Calculated properties

8-formula-unit perovskite CaTiO₃ cell containing 1 Mg and 2 Ta in place of Ti atoms, most stable configuration found, fully relaxed cell, P1 symmetry by r²SCAN+rVV10 (remark: not checked against measurements) → average length of the bonds to calcium 2.455 Å, smallest nearest-neighbor distance around Ca 2.278 Å, effective CN of Ca atoms 7.3, Δr_max(Ca) from the ideal site 0.32 Å, average length of the bonds to titanium 1.955 Å, smallest nearest-neighbor distance around Ti 1.844 Å
Ruddlesden-Popper Ca2SnO4, stress-free, space group Pbca by r²SCAN+rVV10 (remark: not checked against measurements) → average length of the bonds to calcium 2.355 Å, smallest nearest-neighbor distance around Ca 2.246 Å, effective CN of Ca atoms 5.4, Δr_max(Ca) from the ideal site 0.37 Å, average length of the bonds to tin 2.071 Å, smallest nearest-neighbor distance around Sn 2.040 Å